Calculated properties

WMoTe4 (Pm) | PBE+D3(BJ) | density of states within about 0.4 eV of the Fermi level 0.335 states/eV per atom
rhombohedral Al5 Ir1 (R-3c), biaxially strained by -0.8% in the (0001) plane | RPBE | density of states within about 0.4 eV of the Fermi level 0.407 states/eV per atom | energy relative to the unstrained cell 1.471 meV/atom | mean in-plane stress, positive in tension -2.053 GPa
CoWP (Pnma), +3% shear strain between [100] and [010] | DFT-PBE (remark: doubtful: the average over energy may be far from the value at the Fermi level itself, and can even change the other way) | density of states within about 0.4 eV of the Fermi level 0.640 states/eV per atom
trigonal Nb3 S4 Se4 V1 (P-3m1), under biaxial strain of +2% in the (0001) plane, other dimensions fixed | PBE+D3(BJ) | density of states within about 0.4 eV of the Fermi level 0.586 states/eV per atom | spin polarisation near the Fermi level 8.37 % | energy relative to the unstrained cell 7.295 meV/atom | mean in-plane stress, positive in tension 3.132 GPa
rhombohedral C1 N6 Ti7 (R-3m), uniaxial strain ∥ [1-100]: -3.6% | DFT-r2SCAN | density of states within about 0.4 eV of the Fermi level 0.369 states/eV per atom | energy relative to the unstrained cell 19.61 meV/atom | uniaxial stress, positive in tension -18.28 GPa
Ta3Ru5B2 (P4/mbm), -3.6% uniaxial strain along [110] | DFT-r2SCAN | density of states within about 0.4 eV of the Fermi level 0.251 states/eV per atom
orthorhombic ordered Hf0.5Zr0.5SiSe4 (Pmm2), at 7.5 GPa | WC | density of states within about 0.4 eV of the Fermi level 0.270 states/eV per atom
orthorhombic ordered ZnSe0.5Te0.5 (Pmmm) | revTPSS (remark: doubtful) | density of states within about 0.4 eV of the Fermi level 0.311 states/eV per atom
orthorhombic Al8 Cu2 Pt1 Ru1 (C222), biaxially strained by -1.5% in the (001) plane | TPSS | density of states within about 0.4 eV of the Fermi level 0.411 states/eV per atom
trigonal Hf3 Nb2 Se8 Te2 (P3m1) | DFT-PBE | density of states within about 0.4 eV of the Fermi level 0.400 states/eV per atom
hexagonal Ag1 Au2 In1 (P-6m2), at 0.5 GPa | DFT-PBE | density of states within about 0.4 eV of the Fermi level 0.335 states/eV per atom
K4P3 (Cmcm) | DFT-PBE | density of states within about 0.4 eV of the Fermi level 0.264 states/eV per atom
cubic PbVO3 (Pm-3m), spins ferromagnetic | DFT-PBE | density of states within about 0.4 eV of the Fermi level 0.389 states/eV per atom | spin polarisation near the Fermi level 25.65 % | largest spin moment on one atom 0.422 μB
tetragonal Co9 Fe1 Mn2 (P4/mmm) | DFT-PBEsol | density of states within about 0.4 eV of the Fermi level 1.555 states/eV per atom | spin polarisation near the Fermi level -14.34 % | largest spin moment on one atom 2.575 μB
monoclinic ordered Sn0.5Ge0.25Si0.25 (Cm), uniaxial ε_[100] = +1.6%, ε_⊥ = 0 | DFT-PBE | density of states within about 0.4 eV of the Fermi level 0.077 states/eV per atom | energy relative to the unstrained cell 1.959 meV/atom | uniaxial stress, positive in tension 1.502 GPa
cubic Co7 Ge6 Hf4 (Im-3m), biaxially strained by -4.5% in the (001) plane | DFT-PBE | density of states within about 0.4 eV of the Fermi level 0.454 states/eV per atom | energy relative to the unstrained cell 64.81 meV/atom | mean in-plane stress, positive in tension -17.38 GPa
Ag2CuSn (Pm), -1.6% uniaxial strain along [010] | DFT-PBE | density of states within about 0.4 eV of the Fermi level 0.260 states/eV per atom | energy relative to the unstrained cell 0.924 meV/atom | uniaxial stress, positive in tension -1.282 GPa
trigonal C5 Ge1 Pb6 (P3m1) | r²SCAN+rVV10 | density of states within about 0.4 eV of the Fermi level 0.159 states/eV per atom
monoclinic Fe1 S4 Sb1 (Cm), applied [010]–[001] shear of +6.75% | DFT (LDA) | density of states within about 0.4 eV of the Fermi level 0.779 states/eV per atom | largest spin moment on one atom 1.621 μB
monoclinic Mo1 Se4 Sn1 (P2_1/m) | DFT (LDA) | density of states within about 0.4 eV of the Fermi level 0.379 states/eV per atom
monoclinic C1 Cr1 N1 Ti1 (Cm), biaxially strained by +2.4% in the (001) plane | DFT-PBEsol | density of states within about 0.4 eV of the Fermi level 0.363 states/eV per atom | largest spin moment on one atom 1.615 μB | mean in-plane stress, positive in tension 13.49 GPa
tetragonal Co8 Mo3 Ti1 (P-4m2) | DFT-PBEsol | density of states within about 0.4 eV of the Fermi level 1.591 states/eV per atom | spin polarisation near the Fermi level -11.02 % | largest spin moment on one atom 0.500 μB
monoclinic Ga1 In2 S2 Te2 (Pm), uniaxial strain ∥ [100]: +3% | DFT (LDA) | density of states within about 0.4 eV of the Fermi level 0.274 states/eV per atom
monoclinic Re1 S2 Se6 W3 (Pm), under biaxial strain of +1.5% in the (001) plane, other dimensions fixed | DFT (LDA) | density of states within about 0.4 eV of the Fermi level 0.214 states/eV per atom
hexagonal Ga2 In1 Mn9 (P-62m), biaxially strained by +1% in the (0001) plane | DFT-PBEsol (remark: doubtful) | density of states within about 0.4 eV of the Fermi level 1.177 states/eV per atom | spin polarisation near the Fermi level -12.59 % | largest spin moment on one atom 0.993 μB | energy relative to the unstrained cell 2.635 meV/atom | mean in-plane stress, positive in tension 3.609 GPa
orthorhombic Ag3 Nb1 Se4 (Ima2) | DFT-PBE | density of states within about 0.4 eV of the Fermi level 0.314 states/eV per atom
monoclinic ordered Ta0.5Nb0.5Mo2P3 (Cm) | DFT-PBEsol (remark: doubtful: the average over energy may be far from the value at the Fermi level itself, and can even change the other way) | density of states within about 0.4 eV of the Fermi level 0.430 states/eV per atom
cementite (Fe3C) (Pnma), -1% uniaxial strain along [001] | DFT (LDA) | density of states within about 0.4 eV of the Fermi level 0.802 states/eV per atom | spin polarisation near the Fermi level -27.36 % | largest spin moment on one atom 2.087 μB
trigonal C3 N3 Nb2 Zr4 (P-3m1) | DFT-PBE | density of states within about 0.4 eV of the Fermi level 0.292 states/eV per atom
trigonal ordered W0.375Mo0.625N (P3m1), at 2 GPa | DFT-PBE | density of states within about 0.4 eV of the Fermi level 0.384 states/eV per atom
hexagonal B4 La2 Pt3 Ru3 (P6/mmm) | DFT-PBE | density of states within about 0.4 eV of the Fermi level 0.484 states/eV per atom
Sr5Re5Si6 (Cm) | AM05 | density of states within about 0.4 eV of the Fermi level 0.622 states/eV per atom